Calculated properties

Cu2Ru (I4/mmm, tetragonal) | DFT-PBE | density of electronic states g(E) within roughly 0.2 eV on either side of the Fermi level 0.808 states/eV per atom | average Fermi velocity 4.193 10⁵ m/s
Ta2TiC3 (I4/mmm, tetragonal) | RPBE | density of electronic states g(E) within roughly 0.2 eV on either side of the Fermi level 0.324 states/eV per atom
Mo2WNb (Fm-3m, cubic) | DFT-r2SCAN | density of electronic states g(E) within roughly 0.2 eV on either side of the Fermi level 0.466 states/eV per atom | average Fermi velocity 7.310 10⁵ m/s | shear modulus (VRH average) 117.5 GPa | Hill-averaged Young's modulus 306.6 GPa | C11 475.7 GPa | C12 154.5 GPa
Be (beryllium) (P63/mmc, hexagonal), under uniaxial strain of -2.4% in the [0001] direction | DFT (LDA) | density of electronic states g(E) within roughly 0.2 eV on either side of the Fermi level 0.065 states/eV per atom | orientationally averaged unscreened plasma frequency 5.995 eV | intraband plasma frequency ω_p (E ∥ ab) 6.399 eV | c-axis unscreened plasma energy 5.090 eV | directionally averaged resistivity–mean free path product 17.24 10⁻¹⁶ Ω m² | bulk resistivity × MFP, basal plane 15.54 10⁻¹⁶ Ω m²
B2 RuGa (Pm-3m) | DFT (LDA) | density of electronic states g(E) within roughly 0.2 eV on either side of the Fermi level 0.845 states/eV per atom | average Fermi velocity 5.038 10⁵ m/s
VGeSi (P4/nmm, tetragonal) | DFT-PBEsol | density of electronic states g(E) within roughly 0.2 eV on either side of the Fermi level 0.415 states/eV per atom | shear modulus (VRH average) 121.9 GPa | Hill-averaged Young's modulus 292.5 GPa | C11 244.3 GPa | C12 154.8 GPa | C13 83.85 GPa
Nb (Im-3m), -1% uniaxial strain along [110] | DFT-PBE | density of electronic states g(E) within roughly 0.2 eV on either side of the Fermi level 1.533 states/eV per atom | average Fermi velocity 5.526 10⁵ m/s
rock salt lutetium nitride | DFT-PBEsol | density of electronic states g(E) within roughly 0.2 eV on either side of the Fermi level 0.042 states/eV per atom | shear modulus (VRH average) 153.0 GPa | Hill-averaged Young's modulus 360.0 GPa | C11 400.8 GPa | C12 77.74 GPa | C44 147.6 GPa